First-principles data

| Crystal | Space group | Case | Method | Remark | Result |
|---|---|---|---|---|---|
| NaSiGe5 | No. 36 | - | PBEsol | - | D_calc 4.610 g/cm^3; average nearest-neighbor distance ⟨dNN⟩ 2.571 Å; unit cell dimension a 4.311 Å; length of lattice vector b 10.95 Å; unit-cell parameter c 12.64 Å; mean interatomic distance between silicon and its 4 nearest neighbouring atoms 2.440 Å |
| SnPt4S10 | C2/m | - | DD-RSH-CAM | - | calculated max. energy gap near EF 1.506 eV; calculated energy separation between the highest filled and lowest empty states 1.506 eV |
| MgCd2Zn4S7 | No. 8 | neutral Cd vacancy (site 1 of 2), 28-atom supercell, referenced to the pure elements | HSE06 | doubtful: it includes the strain energy of another functional's geometry | energy of formation 4.99 eV |
| Hf2Si | No. 140 | Ir incorporated on the Si sublattice, sublattice concentration 1/8 | SG4 | - | mean density of states in a window of roughly ±0.4 eV centred on EF 0.681 states/eV per atom |
| ScTiSnN | P63mc | neutral Ti-on-Sn antisite, 32-atom cell | r2SCAN | - | average outward relaxation of the first-neighbor shell around the defect -0.004 Å; maximum atomic displacement in the host lattice 0.063 Å |
| BaRhAl6 | No. 123 | neutral Rh vacancy, 32-site supercell | r²SCAN+rVV10 | - | mean density of states in a window of roughly ±0.4 eV centred on EF 0.343 states/eV per atom |
| Ta3WO6 | No. 146 | Zr incorporated on the Ta sublattice (site 3 of 3), sublattice concentration 1/12 | r2SCAN | doubtful: the cells may differ in a second way, such as a distortion that only some of them made, so their differences needn't come from the stated change | unit cell dimension a 4.899 Å; unit-cell parameter c 16.51 Å; relative variation of the volume per atom 1.665 % |
| PdAl2 | No. 62 | Ge incorporated on the Al sublattice (10-fold site), sublattice concentration 1/16 | rev-vdW-DF2 | doubtful: it includes the strain energy of another functional's geometry | substitutional energy 0.75 eV |
| CoPdNi2 | No. 123 | - | PBEsol | - | wavenumber of the lowest-lying optical phonon at the Brillouin zone centre (negative if imaginary) 125.2 1/cm |
| Pd3Ni4 | No. 160 | (11-20) surface, 5.2 Å thick film | r2SCAN | - | surface formation energy 1.89 J m-2 |
| willemite-type Zn2GeO4 | - | Ga incorporated on the Ge sublattice, sublattice concentration 1/6 | r²SCAN+D3(BJ)-ATM | - | substitutional energy 2.02 eV |
| HfTi2Mn8Zn | No. 156 | - | SOGGA11 | - | mean density of states in a window of roughly ±0.4 eV centred on EF 1.292 states/eV per atom |